DFT results

MgNaP in P4/nmm, No. 129 / HSE06 / computed smallest direct gap: 2.453 eV